RPBE on r2SCAN geometries predicts that vacancy-mediated W diffusion in Ni<sub>2</sub>Al<sub>3</sub> (P-3m1) (occupying the Ni lattice site, associated with a missing Ni atom) (remark: the same calculation in r2SCAN missed its lab check; an upper bound) has an activation energy of diffusion at a fixed vacancy concentration of 1.48 eV.